the gas-phase insertion SiH(CH3)3 + SiHCl → CH3SiH(CH3)SiHClCH3 by ωB97X-D3(BJ) => Si···C separation in the product after cleavage of this bond 3.53 Å, Mayer bond order (MBO) of the cleaved Si–C bond in the product 0.00, Si-Si distance (new bond in the product) 2.33 Å, Si-Si Mayer bond order (new bond in the product) 0.92, Si–C internuclear separation for the product's new bond 1.86 Å, Mayer bond order of the product's new silicon–carbon bond 1.14
gallium zinc oxide (amorphous, 1 Ga per 1 Zn), O atom (bonded to 2 Ga and 1 Zn; 3.65 Å from the defect) at interstitial H (charge -1; as H on metal; nearest metals Zn at 1.6 Å, Zn at 1.8 Å, Ga at 2.8 Å, Zn at 2.9 Å and Zn at 2.9 Å) by r²SCAN (remark: such values missed their lab check; a learned potential made the glass; usually not the lowest form at this charge) => C_Q (e²qQ/h) of ¹⁷O 5.79 MHz, ηQ 0.55